Calculated properties

Compound	Case	Functional	Freestanding-film absorptance A(589 nm) [%]	Freestanding-film absorptance A(193 nm) [%]
Mo2S2SeTe	two-dimensional (2D) nanosheet, +1.6% in-plane biaxial strain	GW (G₀W₀@r2SCAN)	3.577	14.68